monoclinic barium acetylide (C2/c) by PET-OMAD-S (machine-learned potential) => total-energy difference E − E_I4/mmm -19.92 meV atom⁻¹
CsCl-type lithium chloride by PET-OMAD-S (machine-learned potential) (remark: doubtful: it includes the strain energy of another functional's geometry) => total-energy difference E − E_I4/mmm 215.9 meV atom⁻¹
Ca (Im-3m) by MEAM (force field) => total-energy difference E − E_I4/mmm 0.00 meV atom⁻¹
monoclinic niobia (P2/m) by PBE+D2 (remark: doubtful: it includes the strain energy of another functional's geometry) => total-energy difference E − E_I4/mmm -146.5 meV atom⁻¹
monoclinic BIT (C2/m) by SevenNet-l3i5 (machine-learned potential) => total-energy difference E − E_I4/mmm -24.44 meV atom⁻¹
Ta2O5 (Pmmn) by SevenNet-0+D3(BJ) (machine-learned potential) (remark: doubtful) => total-energy difference E − E_I4/mmm -156.0 meV atom⁻¹
hexagonal mercury(I) bromide (P6₃mc) by LDA => total-energy difference E − E_I4/mmm 359.3 meV atom⁻¹